Calculated properties

Formula, Space group, Case, Method, Remark, Result
TiS2, P42/mnm, at 4 GPa, HSE, -, min. optical phonon freq. at Γ (imag. as negative) 17.75 1/cm
cubic gallium niobate, "F-43m, cubic", -, MACE-MPA-0 (machine-learned potential), -, min. optical phonon freq. at Γ (imag. as negative) -34.65 1/cm
orthorhombic MgZr3N, "Pmmm, orthorhombic", -, MACE-MPA-0 (machine-learned potential), -, min. optical phonon freq. at Γ (imag. as negative) 99.54 1/cm
tetragonal K2TlVSe4, "I-42m, tetragonal", -2% uniaxial strain along [001], HSE, -, min. optical phonon freq. at Γ (imag. as negative) 40.40 1/cm
tetragonal Ni2Cu2InSn, "I4mm, tetragonal", -, MACE-MPA-0 (machine-learned potential), -, min. optical phonon freq. at Γ (imag. as negative) 79.13 1/cm
tetragonal CaFe2Al3, "P4/mmm, tetragonal", +2.25% shear strain between [110] and [001], GGA-PBEsol, doubtful: it relaxed to a cell whose proportions differ from the given one's by over 8%, min. optical phonon freq. at Γ (imag. as negative) 139.3 1/cm
tetragonal SrNbNO2, "P4mm, tetragonal", -, r2SCAN+D3(BJ)-ATM, -, "min. optical phonon freq. at Γ (imag. as negative) 140.1 1/cm; orientationally averaged electronic relative permittivity εr,∞ 5.068; directionally averaged long-wavelength refractive index 2.251; birefringence n∥ − n⊥ relative to the optic axis 0.085"
rhombohedral In4NAs3, "R3m, rhombohedral", -1.6% biaxial strain in the (0001) plane, PET-OMat-S (machine-learned potential), -, min. optical phonon freq. at Γ (imag. as negative) 32.78 1/cm
rhombohedral Sn3GeSi10, "R3m, rhombohedral", -, MACE-MPA-0 (machine-learned potential), -, min. optical phonon freq. at Γ (imag. as negative) 36.22 1/cm
monoclinic Y2SnTe4, "C2/m, monoclinic", -, HSE, -, min. optical phonon freq. at Γ (imag. as negative) 46.81 1/cm
orthorhombic CaAgZn2Al, "Imm2, orthorhombic", -, MACE-MPA-0 (machine-learned potential), -, min. optical phonon freq. at Γ (imag. as negative) 79.46 1/cm
TiMn2Ga, Fm-3m, "+2.4% biaxial strain in the (001) plane, other dimensions held", MACE-MPA-0 (machine-learned potential), -, min. optical phonon freq. at Γ (imag. as negative) 178.6 1/cm
cubic ScFe4Au, "F-43m, cubic", -, GGA-PBEsol, -, min. optical phonon freq. at Γ (imag. as negative) 121.8 1/cm
Mo2SSe2Te, R3m, +1.2% biaxial strain in the (0001) plane, rVV10, -, min. optical phonon freq. at Γ (imag. as negative) 26.50 1/cm
monoclinic Ag2CdSiSeTe3, "Cm, monoclinic", -3.6% biaxial strain in the (100) plane, HSE, -, min. optical phonon freq. at Γ (imag. as negative) 25.82 1/cm
rhombohedral ZnPbO3, "R32, rhombohedral", -, GGA-PBEsol, -, min. optical phonon freq. at Γ (imag. as negative) 94.69 1/cm
Ga5Al2As4Sb3, R3m, -1.5% biaxial strain in the (10-10) plane, GGA-PBEsol, -, min. optical phonon freq. at Γ (imag. as negative) 28.98 1/cm
tetragonal ordered Mg0.5Zn0.5Se, "P-4m2, tetragonal", at 4 GPa, GGA-PBEsol, -, min. optical phonon freq. at Γ (imag. as negative) 59.40 1/cm; Tr(κL)/3 at room temperature 8.887 W/(m·K); lattice thermal conductivity perpendicular to the c axis at room temperature 9.776 W/(m·K); κph ∥ c at room temperature 7.109 W/(m·K); mean κ_lat of the monoisotopic crystal at room temperature 9.193 W/(m·K)
cubic MgZrPdAg, "F-43m, cubic", -, SevenNet-0 (machine-learned potential), -, min. optical phonon freq. at Γ (imag. as negative) 76.06 1/cm
tetragonal Ta2PdAu3, "P4mm, tetragonal", -, r²SCAN, -, min. optical phonon freq. at Γ (imag. as negative) 66.13 1/cm
rhombohedral CdGaSbTe, "R3m, rhombohedral", -, DFT-LDA, -, min. optical phonon freq. at Γ (imag. as negative) 34.11 1/cm
tetragonal lanthanum digermanide, "I41/amd, tetragonal", on the lattice of LaSi2, r²SCAN, -, min. optical phonon freq. at Γ (imag. as negative) 65.08 1/cm
tetragonal Ga4Al2P3As3, "P-4m2, tetragonal", -, PET-OMat-S (machine-learned potential), -, min. optical phonon freq. at Γ (imag. as negative) 57.00 1/cm
trigonal CsLiZnF6, "P312, trigonal", +3% shear strain between [11-20] and [1-100], r²SCAN, -, min. optical phonon freq. at Γ (imag. as negative) 56.44 1/cm